Computed values

r²SCAN gives Sn substituting for V (site 2 of 2) in YInV2O8 [I-4m2] (1 in 6) a unit-cell parameter a of 7.033 Å, a length of lattice vector c of 6.388 Å, an average distance from the impurity site to the 4 nearest atoms of 1.918 Å and a volume change per atom of 3.123 %.

r²SCAN gives Pb substituting for Bi (Pb(Bi)) in a sheet of GeBiSbTe₄ (substitution level 1/4) a unit-cell parameter a of 4.290 Å, a b lattice parameter of 7.500 Å, a z$_{max}$ − z$_{min}$ of the atomic positions of 10.98 Å, an average distance from the impurity site to the 6 nearest atoms of 3.201 Å and a per-atom area change ΔA/A$_{0}$ of 0.006 %.

PBEsol gives La substituting for Sr in tetragonal SrTiO3 [I4/mcm] (1 in 8) a unit-cell parameter a of 5.488 Å, a length of lattice vector c of 7.820 Å, an average distance from the impurity site to the 12 nearest atoms of 2.710 Å and a volume change per atom of 0.161 %.

r²SCAN gives In5Ga3As3Sb5 [Cm] a unit-cell parameter a of 28.97 Å, a b lattice parameter of 4.401 Å and a length of lattice vector c of 7.637 Å.

PBEsol predicts that a Ga substitutional on Fe (site 4 of 4) in Fe$_{13}$Ge$_{3}$ [Pm-3m, cubic] (substitution level 1/26) has a unit-cell parameter a of 5.656 Å, an average distance from the impurity site to the 8 nearest atoms of 2.519 Å and a volume change per atom of 1.563 %.

r²SCAN gives CuLa$_{3}$ [Pnma, orthorhombic] a unit-cell parameter a of 7.150 Å, a b lattice parameter of 10.48 Å, a length of lattice vector c of 6.723 Å, a calculated density of 6.332 g/cm^3, an average nearest-neighbour interatomic distance of 2.982 Å and a shortest nearest-neighbor distance of 2.971 Å.

r²SCAN predicts that ordered Mg$_{0.125}$Cd$_{0.125}$Hg$_{0.75}$S [P-42m, tetragonal] has a unit-cell parameter a of 5.890 Å and a length of lattice vector c of 11.76 Å.

HSE06 gives a Pt substitutional on In in wolframite indium orthotantalate (25% Pt-doped) a unit-cell parameter a of 4.809 Å, a b lattice parameter of 5.805 Å, a length of lattice vector c of 5.146 Å, an average distance from the impurity site to the 6 nearest atoms of 2.120 Å and a volume change per atom of -0.816 %.